{"compound": "tetragonal Al2NbTi", "space_group": "P4/mmm", "method": "DFT-r2SCAN", "lattice constant a [Å]": 3.984, "c [Å]": 4.103, "ρ [g cm⁻³]": 4.966, "mean nearest-neighbor separation [Å]": 2.817}